Calculated properties

Compound; Space group; Functional; μ_p in the basal plane of a uniaxial (tetragonal, trigonal or hexagonal) crystal [cm²/Vs]; Acoustic-phonon contribution to the hole resistivity, to the nearest 5% [%]
PtNa2H4; I4/mmm; PBEsol, with HSE06's band energies; 1; 0.0